{"compound": "Sr₂Pd₆CuGe (strontium palladium copper germanide)", "space_group": "C2/m", "method": "r²SCAN", "interband ε2 (3 eV)": 10, "interband ε2 (5 eV)": 4.0}
{"compound": "Zr₃Ir₂CuZn₂Al", "space_group": "Amm2", "method": "r²SCAN", "interband ε2 (3 eV)": 14, "interband ε2 (5 eV)": 10}
{"compound": "intermetallic SrRhIn₂Al₂", "space_group": "Pmma", "method": "r²SCAN", "interband ε2 (0.5 eV)": 41, "interband ε2 (0.75 eV)": 17, "interband ε2 (1 eV)": 11, "interband ε2 (1.25 eV)": 17, "interband ε2 (1.5 eV)": 21, "interband ε2 (2 eV)": 29}
{"compound": "WNi4Ir", "space_group": "F-43m", "method": "r²SCAN", "interband ε2 (3 eV)": 19, "interband ε2 (5 eV)": 7.4}
{"compound": "CsMn2P2", "space_group": "I4/mmm", "method": "r²SCAN", "interband ε2 (0.5 eV)": 10, "interband ε2 (0.75 eV)": 4.2, "interband ε2 (1 eV)": 2.4, "interband ε2 (1.25 eV)": 2.6, "interband ε2 (1.5 eV)": 5.2, "interband ε2 (2 eV)": 11}
{"compound": "SrNi₃B (strontium nickel boride)", "space_group": "Imma", "method": "r²SCAN", "interband ε2 (3 eV)": 8.4, "interband ε2 (5 eV)": 5.3}
{"compound": "intermetallic Th₂CoNi", "space_group": "P2₁/m", "method": "r²SCAN", "interband ε2 (3 eV)": 18, "interband ε2 (5 eV)": 9.4}
{"compound": "CaIrZn3", "space_group": "P4/nmm", "method": "r²SCAN", "interband ε2 (0.5 eV)": 15, "interband ε2 (0.75 eV)": 7.7, "interband ε2 (1 eV)": 8.9, "interband ε2 (1.25 eV)": 14, "interband ε2 (1.5 eV)": 25, "interband ε2 (2 eV)": 23}
{"compound": "intermetallic La₂PdCu₃Zn₄", "space_group": "P4̄m2", "method": "r²SCAN", "interband ε2 (0.5 eV)": 125, "interband ε2 (0.75 eV)": 74, "interband ε2 (1 eV)": 45, "interband ε2 (1.25 eV)": 32, "interband ε2 (1.5 eV)": 21, "interband ε2 (2 eV)": 12}
{"compound": "intermetallic Hf₆NbRh₅", "space_group": "Immm", "method": "r²SCAN", "interband ε2 (3 eV)": 14, "interband ε2 (5 eV)": 13}
{"compound": "intermetallic LaRhCu₄", "space_group": "Cmmm", "method": "r²SCAN", "interband ε2 (3 eV)": 11, "interband ε2 (5 eV)": 6.2}
{"compound": "La₂Sn₅Ge (lanthanum tin germanide)", "space_group": "I4mm", "method": "r²SCAN", "interband ε2 (0.5 eV)": 193, "interband ε2 (0.75 eV)": 108, "interband ε2 (1 eV)": 57, "interband ε2 (1.25 eV)": 43, "interband ε2 (1.5 eV)": 30, "interband ε2 (2 eV)": 25}